Computed values

[r2SCAN] CsCl-type MgRh: density = 7.16 g/cm³, energy above competing phases = -75 meV/atom, cohesive energy = 4.04 eV/atom, states at Fermi level = 0.45 per eV per atom
[r2SCAN] manganese pyroarsenate (P-31m): density = 3.88 g/cm³, energy above competing phases = 79 meV/atom, cohesive energy = 4.51 eV/atom
[r2SCAN] Nb2OsAl3 (P6_3/mmc): density = 8.16 g/cm³, energy above competing phases = -15 meV/atom, cohesive energy = 5.80 eV/atom, states at Fermi level = 0.56 per eV per atom
[r2SCAN] Hg3Ni2Se2F6 (P-3m1): density = 6.92 g/cm³, energy above competing phases = -16 meV/atom, cohesive energy = 3.16 eV/atom
[r2SCAN+U] Rb2CrO3 (C2/m): density = 3.89 g/cm³, energy above competing phases = 26 meV/atom
[r2SCAN] CaBiO2I (I4mm): density = 6.29 g/cm³, energy above competing phases = 12 meV/atom, cohesive energy = 4.25 eV/atom
[r2SCAN] HfSiO4 (I41/amd): density = 6.95 g/cm³, energy above competing phases = -40 meV/atom, cohesive energy = 7.18 eV/atom; vs observed: density 6.95 g/cm³ (zircon type (hafnon), synthetic)
[r2SCAN] LaAu2 (P6/mmm), spin-restricted: density = 12.14 g/cm³, cohesive energy = 4.48 eV/atom, states at Fermi level = 0.723 per eV per atom
[r2SCAN] HfBe2 (P6/mmm): density = 8.33 g/cm³, cohesive energy = 4.85 eV/atom, states at Fermi level = 0.49 per eV per atom; vs observed: density 8.322 g/cm³ (X-ray density)
[r2SCAN] Zr2Ti2As3 (I2_13): density = 6.65 g/cm³, energy above competing phases = 148 meV/atom, cohesive energy = 5.22 eV/atom, states at Fermi level = 0.77 per eV per atom
[r2SCAN+U] Li2CrO2F (P-3m1): density = 3.80 g/cm³, energy above competing phases = 2 meV/atom
[r2SCAN] Pt2AuCd3 (P4/mmm): density = 14.54 g/cm³, cohesive energy = 3.33 eV/atom, states at Fermi level = 0.26 per eV per atom